DFT-r2SCAN predicts that Au_{Zn} in ZnO (zinc monoxide) (charge +1) has a Bader charge of Zn (mean over 2 atoms 3.4 Å from the defect's centre) of 1.29 e, a Bader charge of Zn (mean over 2 atoms 3.5 Å from the defect's centre) of 1.28 e and a Bader charge of Zn (one atom 5.4 Å from the defect's centre) of 1.23 e.

DFT-r2SCAN predicts that Zn_{i} in cubic WN (tungsten mononitride) (Pm-3m) has a Bader charge of Zn of 1.22 e, a magnetic moment of Zn of 0.0 μB, a relaxation volume of 7.8 Å³ and a shortest Zn-N distance of 2.08 Å.

DFT-r2SCAN gives an excess Zn atom in non-crystalline AlN (charge 0, mean over cells' lowest sites) (remark: a learned potential made the glass) a Bader charge of Zn of -0.11 e and a net spin moment of 0 μB.

DFT-r2SCAN gives Zn on Pt's site at the top of the slip by 1/6[11-2] on (111) in cubic Pt (platinum) (Fm-3m) a Bader charge of Zn (on the site nearest the fault plane) of 0.80 e, a distance from Zn to its nearest atom (on the site nearest the fault plane) of 2.731 Å, a Bader charge of Zn (far from the fault) of 0.81 e, a distance from Zn to its nearest atom (far from the fault) of 2.746 Å and a relaxation volume (far from the fault) of -2.0 Å³.

r²SCAN on r²SCAN+rVV10 geometries predicts that a surface Zn atom (bonded to 3 O, and to Cl of the adsorbate; 0.8 Å below the adsorbate-free surface's top heavy atom) beside intact adsorbed Si2Cl6 on am-InGaZnO4 with a surface OH concentration of 6.9 per nm² (coverage 0.86 per nm²) (remark: one small patch, and a learned potential made the glass; the surface is metastable, as it has a lower form; at best metastable, as a reacted form is lower; a bond of the surface opens) has a Bader charge of Zn (ground state) of 1.30 e and a Bader charge of Zn (with the core hole, counting its charge) of 1.88 e.

r²SCAN on r²SCAN+rVV10 geometries gives a Zn atom (bonded to 2 C, and to N of the surface) of intact adsorbed ZnMe2 on (0001) face of beta-Si3N4 bearing 6.0 NH2 and 6.0 NH species per square nanometre (coverage 0.67 per nm²) a Bader charge of Zn (ground state) of 0.85 e, a Bader charge of Zn (with the core hole, counting its charge) of 1.41 e and an adsorbate's gain of Bader electrons with the core hole (which overstates the charge transfer) of 0.14.

DFT-r2SCAN gives vacancy-mediated zinc diffusion in tetragonal TiAl3 (titanium trialuminide) (I4/mmm) (on Al's site, paired with a vacancy of Al) a Bader charge of Zn (in the lowest state) of -1.05 e, a magnetic moment of Zn (in the lowest state) of 0.0 μB, a relaxation volume (in the lowest state) of -3.5 Å³, a shortest Zn-Al distance (in the lowest state) of 2.66 Å and a shortest Zn-Ti distance (in the lowest state) of 2.81 Å.

r²SCAN on r²SCAN+rVV10 geometries predicts that a Zn atom (in CH3Zn; bonded to C, and to Co of the surface) of reacted ZnMe2 (split into CH3Zn (on Co) and CH3 (on Si)) on clean CoSi2(111) with the surface stacking sequence Si/Co/Si (coverage 0.91 per nm²) (remark: other products may be lower) has a Bader charge of Zn (ground state) of 0.58 e, a Bader charge of Zn (with the core hole, counting its charge) of 0.90 e and an adsorbate's gain of Bader electrons with the core hole (which overstates the charge transfer) of 0.69.

r²SCAN on r²SCAN+rVV10 geometries predicts that a Zn atom (in C2H5Zn; bonded to C, and to 2 Ru of the surface) of reacted ZnEt2 (split into C2H5Zn (on Ru) and C2H5 (on Ru)) on bare RuAl(110) surface (coverage 1.00 per nm²) (remark: other products may be lower) has a Bader charge of Zn (ground state) of 0.39 e, a Bader charge of Zn (with the core hole, counting its charge) of 0.67 e and an adsorbate's gain of Bader electrons with the core hole (which overstates the charge transfer) of 0.79.

DFT-r2SCAN predicts that cleavage through a sheet of Zn on Al sites in the (111) plane of cubic Al (aluminium) (Fm-3m) (3.63 Zn per nm² or 1 per 4 primitive cells of the plane, neutral cell, cut between atomic planes 2.30 Å apart, with Zn in the crystal before cleaving) has a Bader charge of Zn of -0.60 e, a shortest Zn-Al distance of 2.809 Å and an expansion normal to the sheet of -0.01 Å.

DFT-r2SCAN predicts that an excess Zn atom in non-crystalline InGaZnO4 (charge +2, mean over cells) (remark: a learned potential made the glass) has a Bader charge of Zn (at the transition state of migration) of 1.28 e, a net spin moment (at the transition state of migration) of 0 μB, a distance from Zn to its nearest atom (at the transition state of migration) of 1.87 Å and a strain energy of the glass (at the transition state of migration) of 3.44 eV.

DFT-r2SCAN gives Zn_{i} in cubic TaC (tantalum(IV) carbide) (Fm-3m) a Bader charge of Zn of 0.45 e, a magnetic moment of Zn of 0.0 μB, a relaxation volume of 17.9 Å³, a shortest Zn-C distance of 1.97 Å and a shortest Zn-Ta distance of 2.32 Å.